DFT results

We ran SevenNet-0+D3(BJ) (machine-learned potential) on ZrTi3S7O in Cm and found that its average volume per atom is 19.5 Å3/atom.
We ran SevenNet-l3i5 (machine-learned potential) on the (110) facet of B2 PtAl (19.7 Å film) and found that its surface energy γ is 0.84 J/m^2.
When Sn substituting for Si (site 2 of 2) in coesite (SiO2) in C2/c (1 in 8) is calculated with PBE, the a-axis length is 7.477 Å, the unit cell dimension b is 12.87 Å, the lattice parameter c is 7.401 Å, the mean distance between the dopant and its 4 nearest neighbours is 1.939 Å and the volume change per atom is 6.705 %.
When an isolated sheet of SnBiSbTe4 in R3m (1 layer) is calculated with rev-vdW-DF2, the electron affinity is 4.47 eV.
When an isolated sheet of ScAsSe2Te in R3m (1 layer) is calculated with PBE+D3(BJ), the energy of cleavage is 0.63 J/m^2.
When the (100) facet of Zr4PtZn in C2/m (21.7 Å film) is calculated with PBEsol, the ⟨dNN⟩ is 2.824 Å, the separation of the film's two opposite outermost atomic planes is 19.70 Å and the minimum atomic pair distance r_min is 2.711 Å.
When AgInCuSn in Pmn21 is calculated with r2SCAN+rVV10 (remark: doubtful: it includes the strain energy of another functional's geometry), the formation energy is 0.12 eV per atom.
We ran r2SCAN on V(Te)× (next to 2 Mo and 1 Re) in MoReS2Te2 in Imm2 (24-atom cell) and found that its electronic density of states near the Fermi level (within about 0.4 eV) is 0.328 states/eV per atom.
We ran PET-OMat-S (machine-learned potential) on ZrGe in Fm-3m and found that its formation energy is -0.75 eV per atom.
When Hf8C5 in R-3m is calculated with PBEsol, the formation energy is -0.84 eV per atom.
We ran PBE on lithium metaaluminate in P41212 (remark: doubtful: it includes the strain energy of another functional's geometry) and found that its formation energy is -2.68 eV per atom. In experiments on LiAlO2 (P41212), the formation enthalpy is -1188.7 kJ/mol, or -3.0799 eV/atom (γ, 298.15 K, solution calorimetry).
We ran PET-OMat-S (machine-learned potential) on Ti(W)× in WTiC2 in P-6m2 (32-atom cell, from the pure elements) and found that its formation energy is -1.18 eV.
We ran PBEsol on O(N) (site 1 of 2) in B3N2P in P3m1 (25% O) and found that its lattice parameter c is 7.001 Å, its mean distance between the dopant and its 4 nearest neighbours is 1.801 Å and its volume change per atom is -0.381 %.
We ran mBJ on TiSiC2 in P3m1 and found that its calculated widest DOS gap near the Fermi level EF is 1.694 eV and its calculated ε(lowest unoccupied) − ε(highest occupied) is 1.694 eV.
When Ga2Al2GeO8 in C2/m is calculated with PBEsol, the conduction-band effective mass is 0.33 mₑ.
When V(S)× in a sheet of tungsten disulphide (36-atom cell) is calculated with HSEsol, the VBM depth below vacuum is 6.17 eV.
We ran LDA on an isolated sheet of GeSn2S3Se3 in Cm (1 layer) and found that its energy of cleavage is 0.31 J/m^2.
We ran LDA on bcc elemental iron and found that its magnetic moment per atom is 2.02 Bohr magnetons per atom. As measured, Fe (Im-3m) has a saturation moment per atom of 2.22 μB (ground state).
When a neutral F vacancy in AlF3 in Pm-3m (32-atom cell) is calculated with LDA, the total spin moment per cell is 1 Bohr magnetons and the max. atomic spin moment ms is 0.296 Bohr magnetons.
We ran HSE03 on a sheet of CrSBr in Pmmn (1 layer) and found that its electron affinity is 5.08 eV.
When the (10-10) facet of CaMgS2 in R-3m (6.7 Å film) is calculated with PBE+D3, the calculated E_gap is 1.84 eV.
When a neutral Sc vacancy (site 1 of 2) in cubic Sc2O3 in Ia-3 (40-atom cell, Sc-rich) is calculated with PBEsol, the formation energy is 14.01 eV.
When the (100) surface of CaNi2P2 in I4/mmm (5.8 Å film) is calculated with PET-OMAD-S (machine-learned potential), the surface energy γ is 1.29 J/m^2.
When the (10-10) surface of MoN in P63/mmc (12.3 Å film) is calculated with r2SCAN (remark: doubtful: it includes the strain energy of another functional's geometry), the surface energy γ is 2.24 J/m^2.